Calculated properties

Task: estimate the optB88-vdW//rev-vdW-DF2 result for COOH adsorbed on Ir(211) precovered with 1.6 acac per nm² (1.82 nm² cell, acac: acetylacetonate) (remark: the same calculation in rev-vdW-DF2 missed its lab check on clean surfaces; the layer has a lower arrangement that the search missed; the search may have missed a lower arrangement of the layer).
Answer: E_form (ref. H2O(g), CH4(g), H2(g)) 0.44 eV

Q: What does ωB97M-V/SMD//B3LYP-D4 give for the aqueous cleavage of the Si-Ge bond of Si(OH)-Ge at a corner of a ten-atom cage cut from silicon and capped with H, as on a (111) face, with Si elsewhere (a cluster model of SiGe) by HF2⁻ (associative attack at 1 molar etchant, with 3 more water molecules included explicitly) (remark: this method missed its lab check; the change with temperature is unreliable; rough, as its top isn't a saddle; ωB97M-V's barriers for Ge and SiGe are far above those from measured etch rates)?
A: The Gibbs free energy barrier at 80 °C (largest rise from the reactants or any preceding minimum) is 61.1 kJ mol⁻¹ and the log₁₀(k_TST/s⁻¹) per bond (80 °C, [etchant] = 1 M) is 3.8.

Task: estimate the one-shot HSE06 on r²SCAN+rVV10 orbitals and geometries result for a free-standing (111) film of 5 cation layers cut from polar orthorhombic (Pca21) Hf0.5Zr0.5O2 (polar axis c, Hf and Zr in alternate planes, at -1.5% biaxial strain, with 1 × (OH⁻ added on the positive face and H⁺ added on the negative face) per 44 Å² cell) (remark: not checked against measurements; the bare film is only metastable).
Answer: reaction energy relative to the bare film per pair of charges added to the surfaces, with uptake of H2O (negative if favorable) -2.110 eV

Q: What does HSE06 on r²SCAN geometries give for an H atom (neighbours In at 1.84 Å (which has 4 O), In at 2.05 Å (5 O), Ga at 2.19 Å (3 O); nearest O at 2.64 and 2.72 Å) at an O vacancy holding one H (charge 0; as H on metal; the missing O was bonded to 2 In and 2 Ga; nearest metals Ga at 1.8 Å, In at 2.0 Å, In at 2.3 Å, Ga at 2.5 Å and Ga at 3.7 Å) in indium gallium oxide (amorphous, 1 In per 2 Ga) (remark: a learned potential made the glass; it may ionize in a larger cell; this form is never the stable one in HSE06)?
A: The s contribution to the local spin moment in the PAW sphere is 0.016 electrons.